Computed values

PBE0-D3(BJ) gives gaseous AgCl(OH2) an interatomic distance between the central silver atom and the chlorine atom of the ligand of 2.271 Å, an interatomic distance between the central silver atom and the oxygen atom of the ligand of 2.218 Å, an IAO net atomic charge on the central silver atom of 0.55 e and a Q_Bader of the central Ag of 0.51 e.